formula & space group & system & method & result \\
\hline
BaCaF4 & P4/mmm & +2% biaxial strain in the (001) plane & r2SCAN meta-GGA & mean electron mass 0.65 m_e \\
RuIrO$_3$ & R3c, #161 & - & DFT (PBE) & energy of formation -0.51 eV/atom \\
YScN$_2$ & P3m1, #156 & - & MACE-MPA-0 (machine-learned potential) & energy of formation -1.80 eV/atom \\
InGa$_3$Al$_2$N$_6$ & R3, #146 & -1.5% biaxial strain parallel to (0001) & DFT (PBEsol) & hole mass (harmonic mean over directions) 0.519 m_e; energy relative to the unstrained cell 6.928 meV/atom; mean in-plane stress, positive in tension -6.337 GPa \\